Calculated properties

the reaction Rh(EtCp)(cod)* → Rh(cod)* + (EtCp)* on Rh(211) precovered with 1.1 (EtCp) per nm² (1.78 nm² cell, cod: 1,5-cyclooctadiene) was studied in harmonic transition-state theory on r2SCAN+rVV10//rev-vdW-DF2 (remark: the same calculation in rev-vdW-DF2 missed its lab check on clean surfaces' barriers; the slab's lower magnetic state isn't used; may be too fast, as any rise to the separated fragments isn't counted), where its base-10 logarithm of the reaction probability per incident gas molecule at 300 °C, if not blocked by the layer equals 0.0. Within harmonic transition-state theory on RPBE//rev-vdW-DF2, the reaction Ru(tmm)(CO)3* → Ru(CO)3* + tmm* on Ru(10-15) precovered with 8.9 NH per nm² (1.69 nm² cell, tmm: trimethylenemethane) (remark: no saddle, as the path falls straight to the products; may be too fast, as any rise to the separated fragments isn't counted) is found to have a base-10 logarithm of the reaction probability per incident gas molecule at 300 °C, if not blocked by the layer of -19.4. Within harmonic transition-state theory on r2SCAN+rVV10//rev-vdW-DF2, the conversion of surface-bound H2 to 2 H adatoms on the Ir(211) facet with an EtCp surface density of 2.2 per nm² (cell cross-section 1.82 nm^2) (remark: the same calculation in rev-vdW-DF2 missed its lab check on clean surfaces' barriers; any barrier to entering the layer is left out; the saddle is mainly another motion than the bond's breaking) is found to have a base-10 logarithm of the reaction probability per incident gas molecule at 300 °C, if not blocked by the layer of -0.9. Within harmonic transition-state theory on RPBE//rev-vdW-DF2, N2H4* → NH2NH* + H* on Mo(110) precovered with 2.9 (CH3)3CN/nm² (cell cross-section 1.75 nm^2) (remark: any barrier to entering the layer is left out) is found to have a base-10 logarithm of the reaction probability per incident gas molecule at 300 °C, if not blocked by the layer of -8.2.